Simulation summary

tungsten molybdenum silicide (WMo2Si6) in C222, ε_[100] = -2%, uniaxial by PBEsol => lattice constant a 4.486 Å, lattice constant b 7.941 Å, lattice constant c 6.614 Å, density 7.671 g/cm³, mean distance to the nearest neighbour 2.559 Å, shortest distance from Si to its first shell of neighbours 2.554 Å